## bare TiC(100) versus amorphous SiO₂ with 4.1 OH per nm², initial uptake of HfCl4 after the inhibitor (dimethylamino)trimethylsilane (100 Pa; a layer with a one-molecule gap in each cell wherever it stays), precursor pressure of 10 Pa
transition-state theory on rev-vdW-DF2//r2SCAN+rVV10 (no better than guessing on published processes) results
remark: this method missed its lab check on sticking probabilities; first steps on ideal surfaces, not a film's selectivity; one patch of a glass that a learned potential made; the slab has a lower form; this approach missed its lab check on selectivity; uptake on SiO2 may be too high; uptake on TiC(100) may be too high
log10 of the uptake rate on TiC(100) over that on SiO2 (150 °C): 3.1
log10 of the uptake rate on TiC(100) over that on SiO2 (250 °C): 3.4